* GeSi2O6(010) (C2/c), 11.1 Å slab: vdW-DF3-opt1 (remark: doubtful: it includes the strain energy of another functional's geometry) surface formation energy 1.94 J/m^2
* MoCoGa(110) (F-43m), 5.9 Å slab: r²SCAN surface formation energy 2.70 J/m^2
* La4CSe3 (P2/c), (110) surface, 10.7 Å film: PET-OMat-S (machine-learned potential) surface formation energy 0.67 J/m^2
* CdSnO3(010) (P21/m), 11.4 Å slab: MACE-MPA-0 (machine-learned potential) surface formation energy 0.99 J/m^2
* Sn5Te6 (C2/m), (110) surface, 18.6 Å film: GGA-PBEsol surface formation energy 0.26 J/m^2
* SrSnS2F(100) (P4/nmm), 3.9 Å slab: r²SCAN surface formation energy 0.50 J/m^2
* Li3LaAs2 (P-3m1), (10-10) surface, 11.2 Å film: vdW-DF2 (remark: doubtful: it includes the strain energy of another functional's geometry) surface formation energy 1.06 J/m^2
* Mg2La2Sb2N (I4/mmm), (100) surface, 9.1 Å film: HSE (remark: doubtful: it includes the strain energy of another functional's geometry) surface formation energy 0.94 J/m^2
* BeZnGe2As4(100) (I-4), 8.3 Å slab: r2SCAN+D3(BJ)-ATM surface formation energy 1.21 J/m^2
* Ru2Co(0001) (P-3m1), 6.3 Å slab: PBEsol+SOC surface formation energy 2.66 J/m^2
* LiBaGaP2(100) (C2/m), 16.2 Å slab: PET-OMAD-S+D3(BJ) (machine-learned potential) surface formation energy 1.24 J/m^2
* PdCuIn4 (I422), (100) surface, 13.2 Å film: r²SCAN surface formation energy 0.81 J/m^2
* BaCu4P2(10-11) (R-3m), 3.4 Å slab: r2SCAN+SOC surface formation energy 1.11 J/m^2
* ScAgSn(10-10) (P63mc), 7.9 Å slab: r²SCAN surface formation energy 1.34 J/m^2
* YZr5Zn6(001) (Immm), 14.1 Å slab: WC (remark: doubtful: it includes the strain energy of another functional's geometry) surface formation energy 2.04 J/m^2
* Ca2Y2Au3(0001) (R-3m), 16.3 Å slab: GGA-PBEsol surface formation energy 0.93 J/m^2
* FrRbO4(010) (C2/m), 4.3 Å slab: HSE (remark: doubtful: it includes the strain energy of another functional's geometry) surface formation energy 0.15 J/m^2
* ZrCoGe(001) (P4/nmm), 12.8 Å slab: MACE-MPA-0 (machine-learned potential) surface formation energy 1.50 J/m^2
* CuZrP2 (P4/nmm), (100) surface, 5.3 Å film: PET-OMAD-S (machine-learned potential) surface formation energy 1.63 J/m^2
* YAuO(100) (P4/nmm), 7.6 Å slab: MACE-MPA-0 (machine-learned potential) surface formation energy 0.91 J/m^2
* TaCo2In (Fm-3m), (110) surface, 8.6 Å film: GGA-PBEsol surface formation energy 1.99 J/m^2
* Pd3S2 (R32), (10-11) surface, 17.5 Å film: PET-MAD-S 1.6 (machine-learned potential) surface formation energy 0.57 J/m^2
* Hf6AgSb2(10-10) (P-62m), 20.0 Å slab: HSE12s (remark: doubtful: it includes the strain energy of another functional's geometry) surface formation energy 1.79 J/m^2
* Sc6Se2S3(010) (C2/m), 11.0 Å slab: r2SCAN+D3(BJ) (remark: doubtful: it includes the strain energy of another functional's geometry) surface formation energy 1.28 J/m^2
* InSbSe2 (R-3m), (11-20) surface, 6.2 Å film: LDA (remark: doubtful: it includes the strain energy of another functional's geometry) surface formation energy 0.57 J/m^2
* Ni2Cu(101) (I41/amd), 10.3 Å slab: vdW-DF2 (remark: doubtful: it includes the strain energy of another functional's geometry) surface formation energy 1.81 J/m^2
* Ga2Al2N3P (R3m), (11-20) surface, 4.9 Å film: PET-OMat-S (machine-learned potential) surface formation energy 1.16 J/m^2
* Cd2P3I(010) (C2/c), 4.6 Å slab: r2SCAN+D3(BJ)+SOC (remark: doubtful: it includes the strain energy of another functional's geometry) surface formation energy 0.85 J/m^2
* LaPtGa3(100) (I4mm), 8.7 Å slab: HISS (remark: doubtful: it includes the strain energy of another functional's geometry) surface formation energy 1.28 J/m^2
* InAl3BAs5(11-20) (R3m), 3.9 Å slab: r2SCAN+D3(BJ)-ATM surface formation energy 0.57 J/m^2
* La2OSe2(110) (Cmc21), 8.0 Å slab: SevenNet-0 (machine-learned potential) surface formation energy 0.72 J/m^2
* CaLa2Te3(10-10) (P-3m1), 7.8 Å slab: LDA (remark: doubtful: it includes the strain energy of another functional's geometry) surface formation energy 1.12 J/m^2